r2SCAN meta-GGA run on Rh3Bi2Te2 (space group P21/c) finished: average atomic basin volume of rhodium from Bader analysis = 18.7 Å³, average atomic basin volume of bismuth from Bader analysis = 25.1 Å³, average atomic basin volume of tellurium from Bader analysis = 26.6 Å³